formula; space group; method; V/N [Å3/atom]
VMg₂Sb₃; #63; PBEsol; 26.1